Simulation summary

rocksalt scandium arsenide, at 8 gigapascals by DFT (PBEsol) → density of states within about 0.2 eV of the Fermi energy 0.137 states/eV per atom, direction-averaged Drude plasma frequency 3.450 eV, ⟨ρλ⟩ (orientational average) 32.50 10⁻¹⁶ Ω m²
NbW2 (I4/mmm, No. 139) by LDA+SOC → density of states within about 0.2 eV of the Fermi energy 0.397 states/eV per atom, average electron speed at the Fermi level 7.860 10⁵ m/s
TiRhCoAl (P4mm) by r2SCAN meta-GGA → density of states within about 0.2 eV of the Fermi energy 0.584 states/eV per atom, average electron speed at the Fermi level 2.900 10⁵ m/s, direction-averaged Drude plasma frequency 3.370 eV, Drude ħω_p (ab-plane component) 3.836 eV, free-carrier plasma energy in the c direction 2.156 eV, ⟨ρλ⟩ (orientational average) 14.60 10⁻¹⁶ Ω m²
cubic Laves phase HfMo2 by WC → density of states within about 0.2 eV of the Fermi energy 0.523 states/eV per atom
NbMo (Pm-3m, No. 221) by AM05 → density of states within about 0.2 eV of the Fermi energy 0.569 states/eV per atom
Ti (P6/mmm), +1.5% shear strain between [11-20] and [0001] by WC → density of states within about 0.2 eV of the Fermi energy 0.972 states/eV per atom, average electron speed at the Fermi level 2.286 10⁵ m/s
Ti2InGe (P63/mmc, No. 194) by DFT (PBEsol) → density of states within about 0.2 eV of the Fermi energy 0.625 states/eV per atom, Voigt–Reuss–Hill shear modulus 46.76 GPa, E_Hill 120.6 GPa, C11 131.4 GPa, C12 65.60 GPa, C13 79.67 GPa
MAX-phase niobium gallium carbide by DFT (PBE) → density of states within about 0.2 eV of the Fermi energy 0.428 states/eV per atom
sodium (C2/m, No. 12) by r2SCAN meta-GGA → density of states within about 0.2 eV of the Fermi energy 0.458 states/eV per atom, average electron speed at the Fermi level 10.46 10⁵ m/s, direction-averaged Drude plasma frequency 6.098 eV, ⟨ρλ⟩ (orientational average) 14.33 10⁻¹⁶ Ω m², E − E_bcc -2.31 meV atom⁻¹; vs expt.: Na (Im-3m): plasma energy = 5.91 eV (from optical plasma edge, core polarisation neglected)
rutile-type osmium dioxide by WC → density of states within about 0.2 eV of the Fermi energy 0.467 states/eV per atom
silver by PBE+D3(BJ) → density of states within about 0.2 eV of the Fermi energy 0.264 states/eV per atom, average electron speed at the Fermi level 14.22 10⁵ m/s, direction-averaged Drude plasma frequency 9.203 eV, ⟨ρλ⟩ (orientational average) 8.384 10⁻¹⁶ Ω m²; vs expt.: plasma energy = 9 eV
TiAg3 (P4/mmm) by DFT (PBEsol) → density of states within about 0.2 eV of the Fermi energy 0.806 states/eV per atom, average electron speed at the Fermi level 3.880 10⁵ m/s, Voigt–Reuss–Hill shear modulus 35.07 GPa, E_Hill 96.04 GPa, C11 172.1 GPa, C12 87.40 GPa